Calculated properties

tetragonal HfO2 (P42/nmc), ε_xx = ε_yy = 0% referred to the polar phase's (011) plane, this phase's own lowest-energy orientation / r²SCAN+rVV10 / mean q_B(Hf): 2.74 e / mean q_B(O): -1.37 e